crystal & space group & system & functional & result \\
\hline
Ba$_3$ScBi$_3$ & Cmce & (001) facet & r²SCAN+rVV10 & surface energy 0.4 J/m^2 \\
NiGa$_2$S$_4$ & P$\bar{3}$m1 & - & r²SCAN+rVV10 & mass density 3.99 g/cm³; energy relative to the most stable decomposition products -21 meV/atom \\
TiTc$_2$Si & Fm$\bar{3}$m & (221) facet & r2SCAN meta-GGA & surface energy 2.5 J/m^2 \\
Sr$_3$La$_2$Te$_2$O$_{12}$ & P2$_1$/c & - & r2SCAN meta-GGA & formation enthalpy -2.6 eV atom⁻¹ \\
YNb$_3$O$_9$ & P2$_1$ & - & r2SCAN meta-GGA & hole self-trapping energy 0.71 eV; separation between the STH level and the top of the valence band 2.05 eV \\
TlTi3S6 & C2/m & - & r2SCAN meta-GGA & cell volume per atom 24 Å³ per atom \\
Ce2HfN3 & P-3m1 & - & r2SCAN meta-GGA & magnetic moment 0.0 Bohr magnetons per atom \\
CsNb3O6 & R-3 & - & HSE06 hybrid DFT & theoretical E$_g$ 0.8 eV \\
LiSrSb & Pnma & - & HSE06 hybrid DFT & theoretical direct gap E$_g$^dir 1.18 eV; theoretical SOC-corrected band gap 1.01 eV \\
LaIr2B2 & Fddd & (010) surface & r2SCAN meta-GGA & workfunction 4.0 eV \\
RbAlTe$_2$ & I4/mcm & - & r²SCAN+rVV10 & shear elastic modulus 15 GPa; elastic modulus 36 GPa \\
Ba$_2$HfTi$_4$O$_7$N$_2$ & I4/mmm & - & r2SCAN meta-GGA & surface energy γ of the lowest-energy face in its most stable termination 0.56 J/m^2; Φ (lowest-energy face, lowest-energy termination) 1.21 eV \\
Mo$_2$Rh & P2$_1$/m & - & r2SCAN meta-GGA & magnetic moment 0.0 Bohr magnetons per atom \\
SrY2Al2Ge2Te3 & R3m & - & r²SCAN+rVV10 & shear elastic modulus 21 GPa; elastic modulus 53 GPa \\
m-Li$_2$ZrO$_3$ & - & neutral oxygen vacancy (V$_\text{O}$), oxygen-rich environment & HSE06 hybrid DFT & energy of formation 6.8 eV \\
PbHg$_6$Al$_8$Te$_{20}$ & I$\bar{4}$ & - & r²SCAN+rVV10 & incompressibility 32 GPa \\